DFT results

B4 magnesium selenide; GGA-PBEsol; energy of formation: -1.22 eV per atom [lab value: MgSe (NaCl type (B1), Fm-3m): formation enthalpy -272 kJ/mol (298 K)]
BeAg2TiS4 in I-42m, -3% strain along [100], no Poisson relaxation; PET-OMat-S (machine-learned potential); lowest optical phonon at the zone centre (negative if imaginary): 47.20 cm⁻¹